Simulation summary

LiCsN2H4S2O6 (P-1)
functional: r2SCAN meta-GGA
high-frequency dielectric constant ε∞: 2.31
phonon contribution to the static permittivity: 2.73
refractive index: 1.52
optical birefringence: 0.011
R (below Eg): 0.043
electronic polarizability αe: 14.8 Å³ per formula unit

Sc2BaSi3O10 (P21/m)
functional: HSE06 hybrid DFT
high-frequency dielectric constant ε∞: 3.09
refractive index: 1.76
optical birefringence: 0.039
R (below Eg): 0.076
electronic polarizability αe: 19.5 Å³ per formula unit

KHC4O4Cl2 (P1)
functional: HSE06 hybrid DFT
high-frequency dielectric constant ε∞: 2.58
refractive index: 1.61
optical birefringence: 0.229
R (below Eg): 0.054
electronic polarizability αe: 14.5 Å³ per formula unit

K2Ca2C3O9 (R3)
functional: HSE06 hybrid DFT
high-frequency dielectric constant ε∞: 2.43
refractive index: 1.56
optical birefringence: 0.017
R (below Eg): 0.048
electronic polarizability αe: 16.3 Å³ per formula unit